{"formula": "NaCO2", "sg": "P2_1/c, monoclinic", "case": "uniaxial strain ∥ [010]: -0.5%", "xc": "DFT-PBEsol", "static k value": 5.7}
{"formula": "ordered Sn0.25Si0.75C", "sg": "Amm2, orthorhombic", "xc": "DFT-PBEsol", "remark": "doubtful", "static k value": 11.4}